Calculated properties

Crystal & Symmetry & Case & Method & Remark & Result \\
\hline
rutile TiO$_2$ with 2 Ti replaced by Dy and 1 oxygen vacancy in a supercell of 16 formula units & - & lowest arrangement found, stress-free, space group P1, the ideal rutile cell's axes a ≤ b & GGA-PBEsol & not checked against measurements; the rutile cell is partly reconstructed; the rutile cell can't hold a distortion that may lower it & lattice constant a 4.641 Å; lattice constant b 4.661 Å; lattice constant c 3.037 Å; volume per formula unit 32.80 Å³; largest deviation of a cell angle from 90° 3.1 degrees \\
Σ13 (001) twist grain boundary in fcc Al & - & - & r²SCAN & - & radius of the largest interstitial hole, to the nearest nucleus 2.19 Å \\
the reaction SiHI2* → SiHI* + I* on Si-terminated PtSi(011) (axes b < a < c) & - & - & RPBE//rev-vdW-DF2 & the saddle has no imaginary mode on a rigid slab & activation barrier from the adsorbed reactant 0.57 eV \\
amorphous indium gallium zinc oxide with an atomic ratio of In:Ga:Zn = 2:2:1 & - & Ga atom (bonded to 5 O at 1.88 to 1.99 Å), defect-free, quenched sample 5 & r²SCAN & such values missed their lab check; a learned potential made the glass; the sign means little, as η is near 1 & quadrupole coupling C_Q of ⁷¹Ga -16.8 MHz; field-gradient asymmetry η 0.93 \\
fluorinated (110) surface of rutile SnO$_2$ bearing 9.3 F atoms per nm² & - & reaction Sn* + 4 F* + 4 Sn(acac)2(g) → Sn vacancy + Sn(acac)4(g) + 4 SnF(acac)(g) at a top Sn atom (originally bonded to 5 O and 1 F), 1.29 nm² cell & RPBE//r2SCAN+rVV10 & r2SCAN+rVV10 missed its lab check on which materials etch; sensitive to the slab's thickness & overall reaction energy per atom removed 2.55 eV \\
TiSi & Pnma, No. 62 & N bound to the Si vacancy & RPBE on rescaled r2SCAN geometries & not checked against measurements & log10 of the vacancies per host atom needed to trap half of the N (100 °C) -32.3; log10 of the vacancies per host atom needed to trap half of the N (400 °C) -17.9; log10 of the vacancies per host atom needed to trap half of the N (800 °C) -11.3 \\
wurtzite Al$_{0.83}$Sc$_{0.17}$N with 4.17% In on the cation sublattice & - & stress-free, one quasi-random Al38Sc8In2N48 cell & r2SCAN+rVV10 & - & effective coordination number of Al 4.0; mean bond length of Al 1.901 Å; effective coordination number of In 4.0; mean bond length of In 2.111 Å; effective coordination number of Sc 4.0; mean bond length of Sc 2.066 Å \\
La$_{11}$Ni$_4$In$_9$ & Cmmm, No. 65 & r2SCAN structure, axes c < a < b & r2SCAN + Boltzmann transport with a constant mean free path & this method missed its lab check; the mean Hall coefficient's sign depends on the scattering that is assumed; may not be converged; the bands' parts of the mean Hall coefficient nearly cancel, so unequal scattering could change even its sign; so anisotropic that a polycrystal's value can lie far from the mean & ordinary weak-field Hall coefficient at 295 K (negative if electron-like) (field along a) -0.221 ×10⁻¹⁰ m³/C; ordinary weak-field Hall coefficient at 295 K (negative if electron-like) (field along b) -2.27 ×10⁻¹⁰ m³/C; ordinary weak-field Hall coefficient at 295 K (negative if electron-like) (field along c) 14.1 ×10⁻¹⁰ m³/C; ordinary weak-field Hall coefficient at 295 K (negative if electron-like) (averaged over directions) 3.88 ×10⁻¹⁰ m³/C \\
wurtzite GaN co-doped with Ca (25% of cation sites) and Zr (25% of cation sites) & - & stress-free, one quasi-random Ga24Ca12Zr12N48 cell & r²SCAN & not checked against measurements & lattice constant a 3.471 Å; lattice constant c 5.304 Å \\
wurtzite Ga0.75Sc0.25N with Gd on 16.7% of the cation sites & - & stress-free, one quasi-random Ga28Sc12Gd8N48 cell, single domain & LDA & not checked against measurements & elastic constant C11 242 GPa; elastic constant C12 140 GPa; elastic constant C13 125 GPa; elastic constant C33 193 GPa; elastic constant C44 67 GPa \\
a parallel bilayer of HfS2 on GaS in AbbA BcA stacking & - & sites lettered from the bottom, anions in capitals, strained to a common lattice & r2SCAN+rVV10 & not checked against measurements & valence band maximum relative to the vacuum above (at 0.20 of the way from Γ to K) -6.366 eV; share of the valence band maximum on layer 1 from the bottom 88 %; share of the valence band maximum on layer 2 from the bottom 12 %; conduction band minimum relative to the vacuum above (at M) -5.164 eV; share of the conduction band minimum on layer 1 from the bottom 1 %; share of the conduction band minimum on layer 2 from the bottom 99 % \\
gas-phase dissociative ionization e⁻ + GeH3Et → GeH3⁺ + C2H5 + 2 e⁻ & - & - & B2GP-PLYP-D3(BJ)//ωB97X-D3(BJ) & not checked against measurements & thermochemical threshold energy at 0 K 11.05 eV \\
monolayer MoSSe (S-Mo-Se from bottom to top) on monolayer MoSe$_2$ with AbA CbC stacking & - & sites lettered from the bottom, anions in capitals, strained to a common lattice & RPA@PBEsol on r2SCAN+rVV10 geometries & not checked against measurements; sensitive to the layer spacing, which this method didn't relax & energy relative to AbA BaB stacking 15.02 meV per unit cell \\
complexation equilibrium [Ga(HO$_2$)(H$_2$O)$_5$]²⁺ + HO$_2$⁻ ⇌ [Ga(HO$_2$)$_2$(H$_2$O)$_4$]⁺ + H$_2$O in water & - & ligand, in any protonation state: peroxide & LC-ωPBE-D3(BJ)/SMD//B3LYP-D4 with no outer waters & the same calculation in ωB97M-V/SMD missed its lab check; the method's mean absolute error on like measurements is 8.8 log units & log10 of the binding constant at 25 °C 16.7 \\
corundum-type Ga$_2$O$_3$ & - & substitutional Si impurity at the O site & r2SCAN with HSE06 band edges & an unsure finite-size correction; the host's gap may be too narrow & transition level above valence band (+6/+4) 2.40 eV; transition level below conduction band (+6/+4) 2.24 eV; transition level above valence band (+4/+2) 3.68 eV; transition level below conduction band (+4/+2) 0.96 eV \\
O-adsorbed Ru(0001) (θ = 5.3 O/nm², initially adsorbate-free surface) & - & removal of one surface atom as RuO4(g), 0.76 nm² cell & r2SCAN+rVV10 & not checked against measurements; an upper bound & removal energy (at the easiest site found, with any ligands taken from the surface) 11.30 eV \\
the reaction 2 [Al(N(CH3)2)3]2(g) + TiCl4(g) → TiAl2(s) + 2 Al(N(CH3)2)Cl2(g) + 10 CH3NCH2(g) + 5 H2(g) & - & - & ωB97M(2) with measured sublimation enthalpies and rev-vdW-DF2's formation energy of the solid & the same calculation in ωB97M-V missed its lab check & reaction enthalpy at 298 K 16.39 eV \\
an isolated pair of neutral Co and Bi atoms & - & lowest electronic state found, relative to the separate atoms & scalar-relativistic LDA & not checked against measurements & interaction energy (0.35 Å apart) 7934.9 eV; interaction energy (0.4 Å apart) 5434.7 eV; interaction energy (0.45 Å apart) 3848.4 eV; interaction energy (0.5 Å apart) 2777.5 eV; interaction energy (0.6 Å apart) 1476.8 eV; interaction energy (0.7 Å apart) 824.6 eV \\
wurtzite GaN co-doped with Zn (16.7% of cation sites) and Si (16.7% of cation sites) & - & (0001) film at -2% biaxial strain, one quasi-random Ga32Zn8Si8N48 cell, single domain & r²SCAN & the same calculation in r2SCAN+rVV10 missed its lab check & piezoelectric constant d33,f of a clamped film (along its normal) 1.02 pm/V \\
Co(tmeda)(C2H4)Cl adsorbed on Al/Co-terminated CoAl(110) & - & tmeda: tetramethylethylenediamine & RPBE//rev-vdW-DF2 & the same calculation in rev-vdW-DF2 missed its lab check; a pose with a barely broken bond is lower; some starts fell apart, so it may be short-lived & formation energy (against Co(s), CH4(g), NH3(g), HCl(g) and H2(g)) 9.33 eV \\
dissociative electron attachment to gas-phase MoOFCl yielding O⁻ and MoFCl & - & - & PBE0-D3(BJ)//ωB97X-D3(BJ) & not checked against measurements & thermochemical threshold energy at 0 K 5.15 eV \\
Cu$_2$O(100) with a bridging OH density of 5.6 nm⁻², as a model of the native oxide on Cu & - & reaction Hf(NMe2)4 → Hf(NMe2)3* + NMe2* (Hf(NMe2)4 = tetrakis(dimethylamido)hafnium) at a full inhibitor layer of ethanol (bound by EtOH + OH* → C2H5O* + H2O; 5.6 per nm²), less one molecule per cell,, 1.43 nm² cell & rev-vdW-DF2//r2SCAN+rVV10 & not checked against measurements; an unconfirmed saddle & transition-state energy (relative to the separated reactants) 1.70 eV; activation barrier (from the adsorbed state) 2.26 eV \\
tetragonal (P42/nmc) HfO2 with Cr on 18.8% of the cation sites and compensating vacancies on 4.69% of the O sites & - & stress-free, one quasi-random Hf26Cr6O61 cell & r²SCAN & the same calculation in r2SCAN+rVV10 missed its lab check; the tetragonal cell is distorted, and is tetragonal only on average & mean static permittivity (at fixed strain) 24.1; lowest principal static permittivity (at fixed strain) 18.8; middle principal static permittivity (at fixed strain) 26.1; highest principal static permittivity (at fixed strain) 27.5 \\
bond-breaking step that turns adsorbed SiCl$_2$I$_2$ into adsorbed SiCl$_2$I plus iodine adatom on Co/Si-terminated CoSi(100) & - & - & harmonic transition-state theory on optB88-vdW//rev-vdW-DF2 & the same calculation in rev-vdW-DF2 missed its lab check on barriers & log10 of the backward rate constant in s⁻¹ (300 °C, per site at unit coverages) -1.7; log10 of the reaction probability per collision from the gas (300 °C) 0.0 \\